α-quartz-type SiO₂(10-10) with a vicinal silanol density of 7.6 per nm², Hf atom (bonded to 4 Cl, and to O of the surface) of intact adsorbed HfCl4, at a coverage of 0.76/nm²
functional: r2SCAN+rVV10
distance from Hf to its nearest bonded Cl neighbour: 2.32 Å
maximum Hf–Cl bond length: 2.39 Å
Hf–O(surf) bond length: 2.29 Å
z − z(top heavy atom of the adsorbate-free surface): 2.3 Å